First-principles data

A (010)-oriented surface of stibioclaudetite (SbAsO3) in No. 14 was studied in r2SCAN+rVV10, where its ionisation energy equals 6.07 eV. TiAlLaSrO6 in No. 47 was studied in HSE06, where its calculated smallest valence-to-conduction band separation at the same k-point equals 4.17 eV and its calculated E_gap with SO coupling equals 3.98 eV. Within r2SCAN, Ga2CdSiP4 in No. 121 is found to have a net spin moment of 0.00 Bohr magnetons per atom. AlW2GeSi2 in No. 39 was studied in r2SCAN, where its shear modulus of elasticity equals 155 GPa and its modulus of elasticity in tension equals 371 GPa.